First-principles data

1. VNbO4 (space group C2/c): HSE12 calculated band-gap energy 2.82 eV
2. BSeS (space group P-1): HSE06+D3 a-axis length 4.295 Å, length of lattice vector b 5.931 Å, unit cell dimension c 6.427 Å, mass per unit volume 2.720 g cm⁻³, mean nearest-neighbour (NN) spacing 1.847 Å, ⟨dNN⟩ for Se 1.913 Å
3. wolframite-type InVO4 (space group P2/c), Ru atom occupying an In lattice site, 1 of 8 replaced: CAM-B3LYP calculated gap between the highest occupied and lowest unoccupied levels 5.271 eV, total spin magnetic moment of the cell 1 μB, maximum site-projected spin moment 0.731 μB
4. MnRhTe, (110) film, about 11 Å thick (on the ordered crystal's own axes): GGA-PBEsol calculated band-gap energy 0.00 eV
5. K2BaCd2Te4 (space group C2/m): GGA-PBEsol (remark: without LO-TO splitting) highest phonon wavenumber at q = 0 (without LO–TO splitting) 160 cm^-1
6. Bi2Sb2SeTe5 (space group C2/m), Sn atom occupying a Bi lattice site, 1 of 6 replaced: HSE06+D3(BJ) calculated widest band gap in the vicinity of the Fermi level 0.319 eV, calculated gap between the highest occupied and lowest unoccupied levels 0.000 eV
7. VP4 (space group C2/m), (001) surface, d_slab = 14.6 Å: GGA-PBEsol density of states within about 0.2 eV of the Fermi energy 0.399 states/eV per atom
8. TiAlV2C4 (space group P-1), neutral vacancy on the vanadium sublattice, 32 atoms per supercell: LDA density of states within about 0.4 eV of the Fermi energy 0.321 states/eV per atom
9. Nb11Mo (space group Cmmm): PET-OMAD-S (machine-learned potential) (remark: without LO-TO splitting) highest phonon wavenumber at q = 0 (without LO–TO splitting) 226 cm^-1
10. Sc3Ru2PdIn3 (space group P-62m), (10-10) surface, d_slab = 6.6 Å: MS-PBEl density of states within about 0.2 eV of the Fermi energy 0.735 states/eV per atom
11. Zr3Pt2PdZn3 (space group P-62m), (10-10) surface, d_slab = 6.2 Å: r²SCAN E_surf 2.10 J m-2
12. Ti3Ru (space group Immm): r²SCAN+rVV10 volume per atom 15.5 Å3/atom
13. HfZr2NbN4 (space group I-4m2), neutral vacancy on the Hf sublattice, 32 atoms per supercell: GGA-PBEsol (remark: doubtful) density of states within about 0.4 eV of the Fermi energy 0.333 states/eV per atom
14. Mg3ZnAg2F10 (space group Cm): HSE volume per atom 12.9 Å3/atom
15. RhGaO4 (space group I41md): OFR2 density of states within about 0.4 eV of the Fermi energy 0.534 states/eV per atom
16. Si5CGe4 (space group I-4): GGA-PBEsol calculated widest band gap in the vicinity of the Fermi level 0.507 eV, calculated gap between the highest occupied and lowest unoccupied levels 0.507 eV
17. Rb2CuAuCl2Br4 (space group I4/mmm), Se atom occupying a Br lattice site, 1 of 12 replaced: r²SCAN a-axis length 7.488 Å, unit cell dimension c 10.72 Å, mean dopant-site bond length (CN = 2) 2.493 Å, volume change per atom -0.074 %
18. YTi2S4I (space group P4/mmm), (101) surface, d_slab = 12.4 Å: LDA WF 4.99 eV
19. ordered Zr0.625Ti0.375N (space group P2/m), neutral interstitial H, 32 atoms per supercell: GGA-PBEsol density of states within about 0.4 eV of the Fermi energy 0.360 states/eV per atom
20. TaNb2W8 (space group C2/m), (110) surface, 9.3 Å film: HSE density of states within about 0.2 eV of the Fermi energy 0.613 states/eV per atom
21. Gd2S3-type Y2O3 (space group Pnma), (001) surface, 6.4 Å film: r²SCAN+rVV10 calculated minimum direct band gap 4.106 eV [measured: bulk Y2O3 (Ia-3): band gap 5.6 eV (approximate)]
22. VMo2B2 (space group P4/mbm), (101) surface, 6.9 Å film: PET-OMAD-S (machine-learned potential) E_surf 3.71 J m-2
23. Ti3Co (space group Cmcm): r²SCAN density of states within about 0.4 eV of the Fermi energy 1.202 states/eV per atom
24. Cs2ZnSbH (space group P21/m): DD-RSH-CAM calculated band-gap energy 2.38 eV
25. Rb2ThSnS4 (space group P2/m), neutral vacancy on the Sn sublattice, 32-atom supercell, referenced to the pure elements: r²SCAN+D3(BJ) ΔEf 1.72 eV
26. NiAs-type MgTe, Y atom occupying a Mg lattice site, 1 of 18 replaced: HSE06+SOC (remark: doubtful: the k-mesh, or the interpolation on it, may be too coarse) calculated widest band gap in the vicinity of the Fermi level 0.971 eV [measured: undoped MgTe (phase not stated): band gap 3.6 eV]
27. Rh2InSn (space group I4/mmm): GGA-PBEsol density of states within about 0.2 eV of the Fermi energy 0.507 states/eV per atom, mean magnitude of the group velocity on the Fermi surface 4.917 10⁵ m/s
28. TiTaAl4 (space group Cmcm): r²SCAN+SOC density of states within about 0.4 eV of the Fermi energy 0.405 states/eV per atom
29. chalcopyrite CdSiAs2, Y atom occupying a Cd lattice site, 1 of 8 replaced: rev-vdW-DF2 calculated widest band gap in the vicinity of the Fermi level 0.610 eV, calculated gap between the highest occupied and lowest unoccupied levels 0.000 eV [measured: undoped CdSiAs2 (chalcopyrite, I-42d): band gap 1.55 eV (298 K, direct)]
30. ScSbO4 (space group I41md), Sn substituting for Sb, 1 in 4: DD-RSH-CAM calculated gap between the highest occupied and lowest unoccupied levels 2.062 eV, total spin magnetic moment of the cell 1 μB, maximum site-projected spin moment 0.368 μB
31. CaSb2F12 (space group P-1), two-dimensional crystal, 2-layer slab: HSE06+D3 cleaving energy 0.16 J m-2
32. RbInAs (space group C2/m), Pb atom occupying an In lattice site, 1 of 12 replaced: HSE (remark: doubtful: it includes the strain energy of another functional's geometry) substitution energy 1.04 eV